Within LDA (VWN), Mo2WGeSi5 [Cm] is found to have an electronic density of states near the Fermi level (within about 0.4 eV) of 0.149 states/eV per atom.
BiVS₄ [#187] was studied in DFT (LDA), where its electronic density of states near the Fermi level (within about 0.4 eV) equals 0.695 states/eV per atom, its near-EF spin polarization equals -11.19 % and its largest on-site spin moment equals 0.689 μ_B.
Within DFT-PBEsol, sulfur incorporated on the phosphorus sublattice (S_{P}) (next to 2 Nb and 4 Ta) in ordered Ta₀.₅Nb₀.₅P [#25] (25% S substitution) (remark: doubtful: the average over energy may be far from the value at the Fermi level itself, and can even change the other way) is found to have an electronic density of states near the Fermi level (within about 0.4 eV) of 0.294 states/eV per atom.
Within DFT-PBE, Mn substituting for Co in Co2NiSi6 [P-3m1] (25% Mn) is found to have an electronic density of states near the Fermi level (within about 0.4 eV) of 0.324 states/eV per atom, a near-EF spin polarization of -10.73 % and a largest on-site spin moment of 1.351 μ_B.
Within RPBE, hafnium incorporated on the tungsten sublattice (Hf_{W}) in ordered W₀.₅Mo₀.₅GeSi [#38] (25% Hf substitution) is found to have an electronic density of states near the Fermi level (within about 0.4 eV) of 0.243 states/eV per atom.
Within optB88-vdW, Si substituting for As in La6GaAs [P4/mmm] (1 in 4) is found to have an electronic density of states near the Fermi level (within about 0.4 eV) of 1.175 states/eV per atom.
Within DFT-PBEsol, a neutral platinum vacancy defect (Vac_{Pt}) (site 1 of 2) in Fe₁₂Pt₃Pd [#139] (32-atom supercell) is found to have an electronic density of states near the Fermi level (within about 0.4 eV) of 1.174 states/eV per atom, a near-EF spin polarization of -40.68 %, a M_tot per cell of 65.66 μ_B and a largest on-site spin moment of 2.679 μ_B.
Within SCAN, Ta₂VC₃ [#139] is found to have an electronic density of states near the Fermi level (within about 0.4 eV) of 0.389 states/eV per atom.
Within SCAN, aluminum incorporated on the silicon sublattice (Al_{Si}) (next to 4 Si) in ordered Si₀.₅Ge₀.₃₇₅Sn₀.₁₂₅ [#156] (6.25% Al substitution) is found to have an electronic density of states near the Fermi level (within about 0.4 eV) of 0.081 states/eV per atom.
Within DFT-PBE, BaCaLi2Zn2 [Amm2] is found to have an electronic density of states near the Fermi level (within about 0.4 eV) of 0.697 states/eV per atom.
Zinc incorporated on the aluminum sublattice (Zn_{Al}) (next to 3 Al, 3 Cu, 3 Ni and 1 Pt) in PtNiCuAl₃ [#160] (on 1 of 12 sublattice sites) was studied in rev-vdW-DF2, where its electronic density of states near the Fermi level (within about 0.4 eV) equals 0.513 states/eV per atom.
A neutral antimony vacancy defect (Vac_{Sb}) in pyrite-type gold diantimonide (24-atom supercell) was studied in DFT-PBE, where its electronic density of states near the Fermi level (within about 0.4 eV) equals 0.483 states/eV per atom.